kotulskite (palladium monotelluride) [P6₃/mmc, #194], (101̄0)-oriented surface, 10.8 Å film by PET-MAD-S 1.6 (machine-learned potential) -> surface energy per unit area 0.42 J m⁻²